- Co2Ir (Cmcm): r2SCAN optical absorption per unit volume of a small spherical particle in water between 400 and 700 nm 9.1 μm²/μm³, optical absorption per unit volume of a small spherical particle in water between 700 and 1350 nm 3.0 μm²/μm³
- BaCaMoF7 (P2_1/c): r2SCAN+U EFG Vzz (Ba) 5.32 ×10²¹ V/m², η of the EFG at Ba 0.69, Ba quadrupolar coupling magnitude 30.3 MHz, Ba NQR frequency ν_NQR (highest line) 16.3 MHz, EFG Vzz (Ca) 1.79 ×10²¹ V/m², η of the EFG at Ca 0.67
- Ti4SnC2P (P-6m2): r2SCAN reflectance (λ = 450 nm) 44 %, reflectance (λ = 550 nm) 47 %, reflectance (λ = 633 nm) 53 %, reflectance (λ = 650 nm) 54 %
- NbMoSi (P-62m): r2SCAN EFG Vzz (Nb) 6.75 ×10²¹ V/m², η of the EFG at Nb 0.30, Nb quadrupolar coupling magnitude 52.2 MHz, Nb NQR frequency ν_NQR (highest line) 8.64 MHz, EFG Vzz (Mo) 4.31 ×10²¹ V/m², η of the EFG at Mo 0.98
- LiAcSbH (P3m1): r2SCAN H quadrupolar coupling magnitude 0.0057 MHz, H NQR frequency ν_NQR (highest line) 0.0043 MHz
- C7H3N4I (P2_1): r2SCAN+rVV10 electron effective mass at 7° from the a axis 4.6 m0, electron effective mass at 7° from c* 12 m0, electron m* (∥ b) 17 m0
- GdIr2B2 (Fddd): r2SCAN site-resolved magnetic moment (Gd) 7.10 μ_B
- Y2GeO4(CO3) (P-1): r2SCAN volume 11.9 Å³/atom